Calculated properties

Q: What does LAK on r2SCAN geometries give for an O atom (bonded to 1 In, 1 Ga and 2 Zn; 3.00 Å from the defect) at an O vacancy (charge 0; the missing O was bonded to 2 In and 1 Zn; nearest metals Zn at 1.7 Å, In at 1.9 Å, In at 2.4 Å, Zn at 2.9 Å and Zn at 3.1 Å) in amorphous InGaZnO4 (cooled at 270 K/ps) (remark: such values missed their lab check; a learned potential made the glass; the sign means little, as η is near 1)?
A: The nuclear quadrupole coupling constant C_Q of ¹⁷O is -2.04 MHz.